Computed values

titanium nitride in Fm-3m (at the lattice parameters of TiC) was studied in DFT (PBE), where its elastic constant C44 equals 152.2 GPa, its Poisson's ratio (Hill average) equals 0.205, its longitudinal speed of sound in a polycrystal equals 9.150 km/s, its transverse speed of sound in a polycrystal equals 5.571 km/s and its elastic Debye temperature equals 845.5 K. Experiment gives unstrained TiN (B1, Fm-3m) a Debye temperature of 636 K (calorimetric, computed per mole of metal atoms only, low-temperature specific heat). Experiment gives unstrained TiN (Fm-3m) a Poisson's ratio of 0.25, a longitudinal speed of sound of 9.4 km/s (Brillouin scattering) and a transverse speed of sound of 5.72 km/s (Brillouin scattering). Experiment gives unstrained TiN (cubic, Fm-3m) a C44 of 170 GPa.